Na1 O8 S2 Sc1 (C2/m)
functional: HSE
calculated least direct gap: 6.18 eV
calculated band gap with spin-orbit coupling: 6.18 eV

Ca1 O8 Sr1 Tc2 (I$\bar{4}$)
functional: HSE
sizes of the largest moments within atomic spheres (Tc): 0.43 μB

Ag1 Ni1 Pd4 (P4/mmm)
functional: r²SCAN
states at the Fermi level per eV per atom of its element (Ni 3d): 0.87
states at the Fermi level per eV per atom of its element (Pd 4d): 0.54
states at the Fermi level per eV per atom of its element (Ag 4d): 0.059

O4 P1 Y1 (Cmcm)
functional: r²SCAN
field gradient Vzz (Y): -6.02 ×10²¹ V/m²
field gradient's asymmetry (Y): 0.92
field gradient Vzz (P): 0.82 ×10²¹ V/m²
field gradient's asymmetry (P): 0.37